Crystal, Symmetry, System, Functional, Result
Zn5S3Te2, No. 5, +1% strain applied along the [010] axis, PBEsol, cell length a 12.53 Å; lattice parameter b 5.692 Å; c lattice constant 8.866 Å; density ρ 5.029 g cm⁻³; mean NN distance 2.388 Å; min. S–1NN distance 2.335 Å
Sr3SnTi2O9, No. 164, -, r²SCAN, theoretical lowest direct band-gap energy E_dir 3.247 eV
Al2NP, No. 115, using the Ga2NP cell parameters, PBE, θ_D from elastic constants 649.5 K
Hf3W3Zr2C4, No. 156, -, PBEsol, average volume per atom 14.5 Å3/atom